- double perovskite F6InK2Li: HSE calculated band-gap energy 7.87 eV
- CaSc4Ni5 [P4/mmm]: r²SCAN calculated band-gap energy 0.00 eV
- BaNpO2(PO4)·H2O [P2_1/c]: HSE calculated band-gap energy 4.09 eV
- Mg6Y2Zr [P6/mmm]: r²SCAN calculated band-gap energy 0.00 eV
- GaO8RuSr4 [Cmmm]: HSE calculated band-gap energy 2.68 eV
- CaLu2S4 [Pnma]: HSE calculated band-gap energy 2.43 eV
- CsCaYF6 [Imma]: HSE calculated band-gap energy 7.97 eV
- C16H28Cl2N4PdS2 [P-1]: r2SCAN+rVV10 calculated band-gap energy 3.04 eV
- SSe3Sn8Te4 [R-3m]: r2SCAN+rVV10 calculated band-gap energy 0.00 eV
- Rb4IrO5 [I4]: HSE calculated band-gap energy 2.40 eV
- Au4Cu2Sr [I4/mmm]: HSE calculated band-gap energy 0.00 eV
- C5H4OS3 [P21/c]: HSE calculated band-gap energy 3.57 eV
- F7Fr2Hg2Rb [I4/mmm]: HSE calculated band-gap energy 3.01 eV
- FNTi [Pmmn]: HSE calculated band-gap energy 1.71 eV
- CeRh3 [Pm-3m]: r²SCAN calculated band-gap energy 0.00 eV [expt.: band gap = 0 eV (a metal, no gap)]
- TlOsCl5 [P-1]: HSE calculated band-gap energy 1.37 eV
- Ca3Cl12Cs4Pu [Im-3m]: HSE calculated band-gap energy 1.74 eV
- CuF4Tl2 [I4/mmm]: HSE calculated band-gap energy 3.57 eV
- Hg3MgTe4 [I-42m]: HSE calculated band-gap energy 0.80 eV
- CuS2Y [P2_12_12_1]: HSE calculated band-gap energy 2.10 eV
- AlF4Na [P2_1/c]: HSE calculated band-gap energy 9.40 eV
- SnIrS [P21/c]: GW (G₀W₀@r2SCAN) calculated band-gap energy 0.63 eV
- Te [R-3]: r2SCAN+rVV10 calculated band-gap energy 0.59 eV [expt.: Te (trigonal): band gap = 0.33 eV (300 K, direct)]
- MnS4Ta [C2/m]: HSE calculated band-gap energy 0.00 eV
- BaP2SrZn [Cmc2_1]: HSE calculated band-gap energy 1.28 eV
- FeIrO5 [P-1]: HSE calculated band-gap energy 0.00 eV
- MnRhIr6 [P4/mmm]: HSE calculated band-gap energy 0.00 eV
- Eu3N8O6P6 [P-3]: HSE calculated band-gap energy 3.59 eV
- CsCmTe2 [P6_3/mmc]: HSE calculated band-gap energy 2.01 eV
- AsCuHNp [P4/nmm]: HSE calculated band-gap energy 0.00 eV
- La3N6UZr2 [C2/m]: HSE calculated band-gap energy 0.00 eV
- Ca8Mn5Ti3O23 [Pmm2]: HSE calculated band-gap energy 0.00 eV